r2SCAN meta-GGA gives cubic GaRuCoHf (F-43m, no. 216) an average surface energy of the equilibrium crystal shape of 2.42 J/m², a flatness of the Wulff polyhedron of 1, a crystal elongation from the Wulff construction of 1, a sphericity of the Wulff shape of 0.95 and an E_form (5 nm NP) of -0.267 eV per atom. r²SCAN+rVV10 predicts that monoclinic Be2ZnKCsTe4 (C2/m, no. 12) has an average surface energy of the equilibrium crystal shape of 0.31 J/m², a percentage area of the main crystallographic form in the equilibrium habit of 30 %, a flatness of the Wulff polyhedron of 1.05, a crystal elongation from the Wulff construction of 1.1, a sphericity of the Wulff shape of 0.94 and an E_form (5 nm NP) of -0.684 eV per atom. r2SCAN meta-GGA gives Ta4W18SbP (P4mm) an average surface energy of the equilibrium crystal shape of 0.84 J/m², a percentage area of the main crystallographic form in the equilibrium habit of 81 %, a flatness of the Wulff polyhedron of 8.22, a crystal elongation from the Wulff construction of 1 and a sphericity of the Wulff shape of 0.48. r2SCAN meta-GGA predicts that orthorhombic GaEr (Cmcm, no. 63) has an average surface energy of the equilibrium crystal shape of 1.14 J/m², a percentage area of the main crystallographic form in the equilibrium habit of 54 %, a flatness of the Wulff polyhedron of 1.23, a crystal elongation from the Wulff construction of 1.07, a sphericity of the Wulff shape of 0.88 and an E_form (5 nm NP) of -0.523 eV per atom. r²SCAN+rVV10 predicts that orthorhombic CaTe2 (Pnnm, no. 58) has an average surface energy of the equilibrium crystal shape of 0.43 J/m², a percentage area of the main crystallographic form in the equilibrium habit of 46 %, a flatness of the Wulff polyhedron of 1.09, a crystal elongation from the Wulff construction of 1.12, a sphericity of the Wulff shape of 0.92 and an E_form (5 nm NP) of -1.028 eV per atom. r²SCAN+rVV10 gives trigonal Ta3NaN4 (P-3m1, no. 164) an average surface energy of the equilibrium crystal shape of 1.59 J/m², a percentage area of the main crystallographic form in the equilibrium habit of 22 %, a flatness of the Wulff polyhedron of 1.21, a crystal elongation from the Wulff construction of 1, a sphericity of the Wulff shape of 0.91 and an E_form (5 nm NP) of -0.980 eV per atom. r2SCAN meta-GGA predicts that tetragonal Ru2DyCaSi2 (P4/nmm, no. 129) has an average surface energy of the equilibrium crystal shape of 0.91 J/m², a percentage area of the main crystallographic form in the equilibrium habit of 59 %, a flatness of the Wulff polyhedron of 3.18, a crystal elongation from the Wulff construction of 1, a sphericity of the Wulff shape of 0.74 and an E_form (5 nm NP) of -0.617 eV per atom. r²SCAN+rVV10 predicts that monoclinic Bi2K (P2_1/m, no. 11) has an average surface energy of the equilibrium crystal shape of 0.31 J/m², a percentage area of the main crystallographic form in the equilibrium habit of 29 %, a flatness of the Wulff polyhedron of 1.41, a crystal elongation from the Wulff construction of 1.01, a sphericity of the Wulff shape of 0.90 and an E_form (5 nm NP) of -0.190 eV per atom.